With DFT-r2SCAN, we obtain for AuAlTi2O6 [P4/mmm] (at 9 GPa) a calculated E_gap of 0.00 eV.